Calculated properties

Compound	Space group	Case	Method	Remark	Formation enthalpy [eV]
monoclinic lutetium orthoniobate	P2/c	neutral O vacancy (4-fold site), relative to the pure elements, supercell of 24 atoms	MACE-MPA-0 (machine-learned potential)	-	5.4
spinel cadmium aluminum selenide	-	neutral Cd self-interstitial, relative to the pure elements, supercell of 28 atoms	MACE-MPA-0 (machine-learned potential)	-	1.8
B20 ruthenium monosilicide	-	neutral Si-on-Ru antisite, Si-rich environment, 32 atoms per supercell	SevenNet-0 (machine-learned potential)	-	0.1
magnesium metatitanate	-	neutral Ti-on-Mg antisite in a sheet, relative to the pure elements, supercell of 30 atoms	r²SCAN+D3(BJ)-ATM	doubtful: it includes the strain energy of another functional's geometry	0.7
monoclinic TaBiS4	Cm	neutral Bi vacancy, relative to the pure elements, supercell of 36 atoms	DFT (LDA)	doubtful: it includes the strain energy of another functional's geometry	1.7
orthorhombic AlCoBi2O6	Pmm2	neutral O vacancy (next to 2 Al), relative to the pure elements, supercell of 30 atoms	rev-vdW-DF2	not the ground state	2.8
YGa4AlN6	Cm	neutral Ga vacancy (site 2 of 2), 36-atom cell, from the pure elements	DFT-PBE	-	7.1
Sb3GaSe4Te2	-	neutral Sb vacancy (site 2 of 3) in a sheet, relative to the pure elements, supercell of 20 atoms	r²SCAN+D3(BJ)	doubtful: it includes the strain energy of another functional's geometry	1.2
rhombohedral Ga2InYO6	R3	neutral Y-on-In antisite, relative to the pure elements, supercell of 40 atoms	DFT-PBEsol	doubtful: it includes the strain energy of another functional's geometry	-4.6
tetragonal Au2SrO4	I4_1/a	neutral Au self-interstitial, relative to the pure elements, supercell of 28 atoms	MACE-MPA-0 (machine-learned potential)	-	3.4
monoclinic Zn4CdMgO6	P2/m	neutral Mg-on-Zn antisite (site 2 of 2), relative to the pure elements, supercell of 24 atoms	DFT-PBE	doubtful: it includes the strain energy of another functional's geometry	-2.6
rhombohedral ordered In0.5Ga0.5AlO3	R3	neutral O self-interstitial, relative to the pure elements, supercell of 40 atoms	DFT-PBEsol	-	2.5